Calculated properties

When HfZrV4 (space group Cm) is calculated with r2SCAN meta-GGA, the average nearest-neighbor distance at the 16-coordinate Hf site is 3.061 Å.